Simulation summary

We ran r2SCAN on Rb3AgMg4(PO4)4·4H2O [P1, triclinic] and found that its magnetization M is 0.0 Bohr magnetons per atom. When Ti3PdSb7 [Pnma] is calculated with r2SCAN, the magnetization M is 0.0 Bohr magnetons per atom. We ran r2SCAN on LiSiAsTe [Pca21] and found that its magnetization M is 0.0 Bohr magnetons per atom. When Sr3PbAl2Sb2O12 [Pn-3m] is calculated with r2SCAN, the magnetization M is 0.0 Bohr magnetons per atom. We ran r2SCAN on B7 C1 Mn2 Y2 [Pmc21, orthorhombic] and found that its magnetization M is 0.0 Bohr magnetons per atom. When B8 Hf2 Hg2 Sc3 [P-3m1, trigonal] is calculated with r2SCAN, the magnetization M is 0.0 Bohr magnetons per atom. When Nd1 Sc1 Si1 [I4/mmm, tetragonal] is calculated with r²SCAN+rVV10 (remark: 4f moments left out), the magnetization M is 0.3 Bohr magnetons per atom. We ran r2SCAN on Ni3Ge2 [Pnma] and found that its magnetization M is 0.0 Bohr magnetons per atom. When K1 Pt4 [R-3m, rhombohedral] is calculated with r2SCAN, the magnetization M is 0.0 Bohr magnetons per atom. We ran r2SCAN on Ge2 Pa3 Si11 Th1 Y3 [Pm, monoclinic] and found that its magnetization M is 0.0 Bohr magnetons per atom. We ran HSE06 on Cd21 S1 Se22 [P-1, triclinic] and found that its magnetization M is 0.0 Bohr magnetons per atom. When Tl3YO6 [Ia-3] is calculated with r2SCAN, the magnetization M is 0.0 Bohr magnetons per atom.